First-principles data

PBE0-D3(BJ) predicts that gaseous [InHMe2]2 has a dipole moment of 0.01 D, an orbital energy of the HOMO of -7.29 eV, a calculated ΔE_HOMO-LUMO of 6.86 eV, a ZPE of 409.2 kJ mol⁻¹, a S° at T = 298 K of 491 J/(mol K) and a calculated harmonic wavenumber of the strongest IR absorption band of 1162 cm^-1. RPBE gives an O vacancy near the interface of an amorphous SiO2 layer on a MoS2 monolayer (2.5 Å into the amorphous SiO2 from interface 1, total charge 0, reaction: Si-Si + HF → Si-F + H-Si) (remark: one path at one site in one model; not checked against measurements) an initial-state energy relative to the isolated neutral site and gas-phase HF of -0.04 eV, a transition-state energy relative to the isolated neutral site and gas-phase HF of 0.97 eV and a relative energy of the final state (zero: separated neutral site and HF gas molecule) of -2.42 eV. r²SCAN+rVV10 predicts that Cr(acac)3 adsorbed on α-cristobalite SiO2(101) with 4.9 single silanols per nm² (undissociated, 0.61 molecules/nm²) has a shortest donor-H-to-acceptor distance in O-H···O hydrogen bonds from the surface of 1.75 Å, a largest change in chromium-oxygen bond length on adsorption of 0.021 Å and a largest change in carbon-oxygen bond length on adsorption of 0.019 Å. BEEF-vdW + harmonic transition-state theory on rescaled rev-vdW-DF2 geometries and vibrations predicts that O out-diffusion at the Cu(111) surface (O coverage 2.0 nm⁻², lowest-energy subsurface site (depth ≤ 2.15 Å) → lowest-energy adsorption site) has a log10 k (k in s⁻¹) at 200 °C of 12.5, a log10 k (k in s⁻¹) at 300 °C of 12.5 and a log10 k (k in s⁻¹) at 400 °C of 12.5. r²SCAN ΔSCF predicts that an In atom (with a share of the trapped electrons; neighbours O at 2.14, 2.17, 2.28, 2.37 and 2.40 Å; nearest metal In at 2.81 Å; 2.97 Å from the defect) at interstitial H (charge -1; as a hydroxyl; nearest metals Zn at 2.3 Å, Zn at 2.4 Å, Ga at 2.5 Å, In at 2.7 Å and In at 3.0 Å) in a-In–Ga–Zn–O with cation ratio In:Ga:Zn = 1:2:1 (remark: not checked against measurements; a learned potential made the glass; metals trap two of the electrons, and in HSE06 such forms are almost never as stable as charge +1; without the cell's charged background, about 0.2 eV higher per unit of positive charge) has a core-electron binding energy shift ΔCEBE of In 3d from the In mean in the defect-free film of -0.55 eV. r²SCAN+rVV10 gives a C atom (bonded to 3 H and N; one of 2 alike) of intact adsorbed SiMe3(NMe2) on bare monoclinic ZrO2(-111) (coverage 0.75 per nm²) a min. C-H bond distance of 1.09 Å, a length of the longest carbon–hydrogen bond of 1.10 Å, an internuclear distance of the carbon-nitrogen bond of 1.49 Å and a z − z(top heavy atom of the adsorbate-free surface) of 2.3 Å. RPBE//rev-vdW-DF2 predicts that hydrogen loss from adsorbed SiH2N(CH3)2 (SiH2N(CH3)2* → SiHN(CH3)2* + H*) on the Ni/Si-terminated NiSi(010) slab with bulk axes b < a < c (remark: not checked against measurements) has a surface reaction energy ΔE, each adsorbate in its own cell of -0.43 eV. r²SCAN-D4//ωB97X-D3(BJ) gives the gas-phase dissociation As(NMe2) → As + NMe2 (remark: not checked against measurements; a ground state's spin is unsure) a dissociation energy at 0 K of 2.15 eV. PBE0-D3(BJ)//ωB97X-D3(BJ) gives the gas-phase DEA reaction SF4Br + e⁻ → SF4 + Br⁻ (remark: not checked against measurements; a species has a lower, rearranged form; the neutral has a lower form) a thermochemical reaction threshold ΔE(0 K) of -3.78 eV. r²SCAN on r²SCAN+rVV10 geometries predicts that an F atom (bonded to S, and to Ru of the surface; one of 2 alike) of intact adsorbed SF4 on clean Ru(0001) surface (surface concentration Γ = 0.99 nm⁻²) (remark: at best metastable, as a reacted form is lower) has a Bader effective charge of fluorine in the ground state of -0.60 e, a Bader charge of F with the core hole (hole charge included) of -0.02 e and a gain in QTAIM electron population of the adsorbate due to the core hole (exaggerates the charge transfer) of 0.61. r2SCAN gives the (211) surface of BaF2 (barium difluoride) [Fm-3m] (fluorite structure, 16.4 Å thick slab, relaxed (1×1) surface cell, cleaved between atomic planes 1.26 Å apart, Ba/F-terminated on both sides, Ba atom 2.31 Å below the topmost atom) an outward relaxation relative to the bulk-terminated position of -0.03 Å, an in-plane displacement from the bulk position of 0.05 Å, a net Bader charge of 1.72 e and a shortest barium-fluorine distance of 2.603 Å. transition-state theory on RPBE//r²SCAN+rVV10 predicts that the reaction Si-H* + TaCl5 → Si-TaCl4* + HCl (ligand exchange on a hydrogen-ended surface) on H/Si(100)-(2×1) with one H at each end of every dimer (simulation box cross-sectional area: 1.18 nm2) (remark: not checked against measurements) has a log10 of the pseudo-first-order rate constant (s⁻¹) for reaction of a free site with the gas at 1 Torr and 100 °C of -26.1, a log10 of the pseudo-first-order rate constant (s⁻¹) for reaction of a free site with the gas at 1 Torr and 200 °C of -20.3, a log10 of the pseudo-first-order rate constant (s⁻¹) for reaction of a free site with the gas at 1 Torr and 300 °C of -16.6 and a log10 of the pseudo-first-order rate constant (s⁻¹) for reaction of a free site with the gas at 1 Torr and 400 °C of -13.9. ωB97M-V//ωB97X-D3(BJ) gives the gas-phase dissociative electron attachment e⁻ + CF3COMe → CF3C(O)CH2 + H⁻ (parent molecule: 1,1,1-trifluoroacetone) (remark: not checked against measurements) a thermochemical reaction threshold ΔE(0 K) of 3.30 eV. RPBE-D3//r²SCAN+rVV10 gives atomic O on mono-H-terminated Ge(111) (coverage 0.80 per nm², reacted: OH (with H from the surface, on Ge)) (remark: not checked against measurements; other products may be lower) a reaction energy for chemisorption from the gas, with reaction at the surface (negative = exothermic) of -5.24 eV. PBEsol ΔSCF on r²SCAN+rVV10 geometries predicts that a C atom (bonded to 3 H and C; one of 2 alike) of intact adsorbed tricarbonyl(2,3-dimethylbutadiene)ruthenium on clean RuAl(110) (surface concentration Γ = 1.00 nm⁻²) (remark: not checked against measurements; at best metastable, as a reacted form is lower; the hole is probably overscreened in this small cell; a charge-transfer final state, so the main line may lie higher) has a core-level C 1s binding-energy shift (relative to C bonded to 3 H and C in gaseous Ru(dmbd)(CO)3, after adding the adsorbate-free surface's work function) of -1.30 eV. r²SCAN with a full core hole gives an O atom (neighbours Zn at 1.84 Å (which has 4 O), Zn at 1.87 Å (4 O), In at 2.11 Å (5 O)) in amorphous InGaZnO4 with a low mass density of 5.53 g cm⁻³ (undefected host, quenched structure no. 3, broadening width 1 eV, energies corrected to reproduce the experimental peak in ZnO) (remark: such values missed their lab check; a learned potential made the glass) an oxygen K-edge absorption peak energy (5th of 5 peaks) of 546.7 eV. r²SCAN+rVV10 predicts that the reaction N-H* + HfI4 → N-HfI3* + HI at a full inhibitor layer of acetylacetone (enol) (bound by Hacac + NH2* → C5H7O2* + NH3; 3.4 per nm²), less one molecule per cell, on a-Si3N4 with 4.3 NH2/nm² and 4.3 NH/nm² (1.16 nm² of surface per supercell) (remark: not checked against measurements; its edge-sharing tetrahedra may be unusually reactive; one patch of a glass that a learned potential made; the slab has a lower form) has a ΔE, separated reactants → separated products of 0.15 eV. optB88-vdW//r²SCAN+rVV10 gives the reaction O-H* + MoCl5 → O-MoCl4* + HCl on amorphous Si2N2O surface terminated with 1.7 NH2, 3.4 OH and 3.4 NH groups per nm² (1.18 nm² of surface per supercell) (remark: not checked against measurements; its edge-sharing tetrahedra may be unusually reactive; one patch of a glass that a learned potential made; the slab has a lower form) a reaction energy before product desorption, relative to the separated reactants of -0.91 eV, a ΔE, separated reactants → separated products of -0.86 eV and an E_des of the gaseous product of 0.06 eV. In the lab, MoO3 (Pnma) shows a band gap of 2.9 eV (crystalline). RPBE//rev-vdW-DF2 predicts that β′-molybdic anhydride [P2_1/c] (remark: on a k-mesh that can miss the band edges) has a calculated band gap of 1.70 eV. harmonic transition-state theory on rev-vdW-DF2 predicts that cyclo[C(CH2)CHCHCHCH]_ads → cyclo[C(CH)CHCHCHCH]_ads + H_ads at the rhodium (211) surface (remark: this method missed its lab check on barriers) has a lg(k_fwd/s⁻¹) at 200 °C of 5.9, a lg(k_fwd/s⁻¹) at 300 °C of 7.1, a lg(k_fwd/s⁻¹) at 400 °C of 7.9, a common logarithm of the rate constant of the back reaction in s⁻¹ per site, at 300 °C and unit coverages of 8.5 and a reactive sticking coefficient at 300 °C (log10) of 0.0. PBEsol predicts that an isolated Pt atom on a single MoS2 layer (without surface reaction) (remark: the same calculation in r2SCAN+rVV10 missed its lab check; the program warned about an electronic state) has an atomic binding energy to the surface, referenced to the atom in vacuum (positive if bound) of 3.61 eV. r²SCAN-D4//ωB97X-D3(BJ) gives the gas-phase dissociation ZnMe(iBu) → Zn(iBu) + CH3 (remark: not checked against measurements) a dissociation energy at 0 K of 2.88 eV. RPBE + transition-state theory with r²SCAN vibrations gives Ta on Si's site paired with one Si vacancy in Ta2Si [I4/mcm] (remark: the same calculation in r2SCAN missed its lab check on diffusion in compounds; a lower path may exist) a log10 D_defect (cm²/s) at 300 °C, in-plane (⊥ c) of -51.6. HSE06 on r²SCAN geometries predicts that lead-doped SnO2 (space group P42/mnm) with 6.25% of the tin substituted (1.7×10²¹ dopant atoms/cm³) (neutral dopants arranged periodically, fixed undoped r2SCAN cell, without spin-orbit interaction) (remark: not checked against measurements) has a free carriers per dopant in the host bands of 0.00, a calculated EC − EV of the undoped host of 2.827 eV and a calculated gap between occupied and unoccupied bands of the doped supercell at the sampled k-points of 2.671 eV.